Simulation summary

When the hydrolytic cleavage in water of the germanium–hydrogen bond of germanium modeled as a GeH(GeH3)2–H cluster (3 further explicit waters, in pure water, direct path with no adduct) is calculated with LC-ωPBE-D3(BJ)/SMD//B3LYP-D4 (remark: this method missed its lab check; ωB97M-V's barriers for Ge and SiGe are far above those from measured etch rates), the ΔG‡(25 °C, largest rise from reactants or any earlier minimum) is 189.4 kJ/mol and the log10 of the Eyring rate constant per bond (s⁻¹) in pure water at 25 °C is -20.4. We ran HSE06 ΔSCF on r2SCAN+rVV10 geometries on an O atom (in a molecule with no bond to the surface; bonded to P; accepting 2 H bonds from O) of intact adsorbed BuPO3H2 on (101) surface of α-cristobalite SiO2 with a single-silanol density of 4.9 nm⁻² (coverage 0.61 per nm²) (remark: not checked against measurements) and found that its core-level O 1s binding-energy shift (relative to O bonded to P in gaseous BuPO3H2) is 0.18 eV.